{"compound": "As1 Br2 K1 Sn2", "space_group": "P6̄m2, No. 187", "method": "GGA-PBE", "G_H [GPa]": 12.12, "Young's modulus (Voigt–Reuss–Hill average) [GPa]": 31.69, "second-order elastic constant C11 [GPa]": 38.12, "second-order elastic constant C12 [GPa]": 21.17, "second-order elastic constant C13 [GPa]": 18.76, "second-order elastic constant C33 [GPa]": 55.33}
{"compound": "Cr1 N3 Ta1 W1", "space_group": "P6̄, No. 174", "method": "MACE-MPA-0 (machine-learned potential)", "E_form [eV/atom]": -0.41}